DFT results

DFT (PBEsol) run on TaNbN2 (space group P321) finished: mixing energy relative to TaN and NbN in the P-62m structure = -2.367 meV per atom